DFT results

zirconium silicate (space group #141), selenium replacing oxygen by r²SCAN (remark: this charge state isn't settled) => Bader charge of the Se atom (defect charge -2) -0.99 e
rutile magnesium fluoride, selenium replacing fluorine by r²SCAN => Bader charge of the Se atom (defect charge -1) -1.51 e